{"formula": "single hydrogen atom at an oxygen vacancy site in amorphous In-Ga-Zn oxide, cation ratio In:Ga:Zn = 1:4:1", "case": "mean over 5 sites with 1 In and 2 Ga nearby", "xc": "HSE06", "remark": "a learned potential made the glass; not checked against measurements", "lowest elementary-step barrier for H leaving a metal to become a hydroxyl, charge +1 [eV]": 1.36}
{"formula": "H_i in low-density a-InGaZnO₄ (ρ = 4.75 g/cm³)", "case": "mean over 4 sites with 2 In around the hydroxyl's O", "xc": "HSE06", "remark": "a learned potential made the glass; not checked against measurements", "minimum single-hop proton migration barrier to another O, q = +1 [eV]": 0.86}
{"formula": "V_O in amorphous In-Zn-O (In:Zn = 1:3 at. ratio)", "case": "avg. of 5 O sites, NN = 4 Zn", "xc": "HSE06", "remark": "a learned potential made the glass; not checked against measurements", "lowest one-hop vacancy diffusion barrier, q = +2 [eV]": 0.34}
{"formula": "V_O in a-In₂O₃", "case": "site-averaged value", "xc": "DD-PBE0", "remark": "a learned potential made the glass; not checked against measurements", "lowest one-hop vacancy diffusion barrier, q = +2 [eV]": 0.61}